Computed values

[PET-MAD-S 1.6 (machine-learned potential)] trigonal PdPtRb4C4 (space group No. 164), ε_biax = +1.5% in the (0001) plane (remark: without LO-TO splitting): highest-frequency Γ mode without LO–TO splitting = 1810 1/cm